At the DFT (PBEsol) level, Li3AgBi4Zr2O8Se4 (C222) shows an electron effective mass m* of 0.23 mₑ. According to HISS, a neutral F vacancy in Ag2IrF6 (P-31m) (27-atom cell) has a total magnetization of the cell of 2 μ_B and a largest local spin magnetic moment μ_spin of 0.661 μ_B. At the DFT (PBEsol) level, Zr2V3Pt (P63/mmc) (remark: without LO-TO splitting) shows a highest phonon wavenumber at q = 0 (without LO–TO splitting) of 319 1/cm. At the MVS level, TiNbMnRu (P4mm) shows a calculated band gap E_g of 0.00 eV. According to mBEEF, a neutral As monovacancy (site 2 of 6) in In2GaAl3As6 (P3m1) (36-atom simulation cell, with respect to the elemental phases) (remark: doubtful: it includes the strain energy of another functional's geometry) has a defect formation energy of 2.54 eV. At the MS-B86bl level, a two-dimensional (2D) nanosheet of NbPo2H (R3m) (1-layer-thick film) (remark: doubtful: it includes the strain energy of another functional's geometry) shows an E_f of -0.24 eV per atom. At the DFT (r2SCAN) level, a Rb2NaRhF6(110) slab (Fm-3m) (12.0 Å thick layer) shows a surface energy of 0.52 J m-2. At the r²SCAN+D3(BJ) level, a two-dimensional (2D) nanosheet of MgSn4ZnO6 (Cm) (1-layer-thick film) shows an energy of cleavage of 0.35 J m-2.